First-principles data

bare cubic TaN(100), distorted, reaction Hf(NMe2)4 → C8H23HfN4* + H* (by C-H scission, on the surface's metal atoms; Hf(NMe2)4 = tetrakis(dimethylamido)hafnium) at a full inhibitor layer of 3-hexyne (bound by hexyne → C6H9* + ½ H2; 3.2 per nm²), less one molecule per cell,, supercell area of 1.54 nm² by r²SCAN+rVV10 (remark: an unconfirmed saddle; its electronic state is in doubt; the ideal slab's distortion is peculiar to this cell) => q_Bader of the reacting Ta atom at the transition state 2.02 e, q_Bader of the reacting C atom at the transition state 0.58 e, q_Bader of the reacting H atom at the transition state -0.43 e